Computed values

At the TASK level, an N dangling bond (backed by two Ga and one Al) near the interface of Si3N4 on the polar faces of Al0.25Ga0.75N (1.1 Å into the Al0.25Ga0.75N from interface 2, the N face, (000-1), of Al0.25Ga0.75N against Si3N4) (remark: one site in one model; the same calculation in HSE06 failed its lab check on Si and SiC) shows a Fermi level position above the Al₀.₂₅Ga₀.₇₅N VBM where the stable charge state changes between 0 and -1 of 0.98 eV.

At the TASK level, a Ga dangling bond (backed by three N) with Si in place of the Ga near the interface of Al2O3 on Al0.25Ga0.75N(0001) (0.8 Å into the Al0.25Ga0.75N from interface 1, the Ga face, (0001), of Al0.25Ga0.75N against Al2O3) (remark: one site in one model; the defect moves or rebonds away from this site; its depth differs with its charge; the same calculation in HSE06 missed its lab check) shows a Fermi level position above the Al₀.₂₅Ga₀.₇₅N VBM where the stable charge state changes between +2 and +1 of 1.91 eV.